an adlayer of HfCp on Hf/N-terminated HfN(100), 1.03 nm² cell by RPBE//rev-vdW-DF2 (remark: not checked against measurements) → average formation energy per adsorbate at a coverage of 1.0 nm⁻², relative to bulk Hf and gas-phase CH4 and H2 6.31 eV, average formation energy per adsorbate at a coverage of 3.9 nm⁻², relative to bulk Hf and gas-phase CH4 and H2 5.88 eV
N-terminated ε-TaN(10-11) covered with atomic bromine, 1.12 nm² surface supercell by RPBE//rev-vdW-DF2 (remark: not checked against measurements) → adlayer formation energy per adsorbate at 0.9/nm², with gas-phase Br2 as the reference state -2.63 eV, adlayer formation energy per adsorbate at 1.8/nm², with gas-phase Br2 as the reference state -2.63 eV, adlayer formation energy per adsorbate at 3.6/nm², with gas-phase Br2 as the reference state -2.62 eV, adlayer formation energy per adsorbate at 4.5/nm², with gas-phase Br2 as the reference state -2.37 eV, adlayer formation energy per adsorbate at 5.4/nm², with gas-phase Br2 as the reference state -2.19 eV, adlayer formation energy per adsorbate at 6.3/nm², with gas-phase Br2 as the reference state -2.00 eV
atomic nitrogen overlayer on the Ni/Si-terminated (010) surface of NiSi (b < a < c setting), 1.16 nm² surface supercell by optB88-vdW//rev-vdW-DF2 (remark: not checked against measurements; the surface itself rearranges; the program warned about an electronic state) → adlayer formation energy per adsorbate at 15.6/nm², with gas-phase N2 as the reference state -0.35 eV
Cl-covered RuAl(100) surface with Al termination (atomic Cl adlayer), 1.07 nm² surface supercell by RPBE//rev-vdW-DF2 (remark: not checked against measurements) → adlayer formation energy per adsorbate at 11.2/nm², with gas-phase Cl2 as the reference state -1.53 eV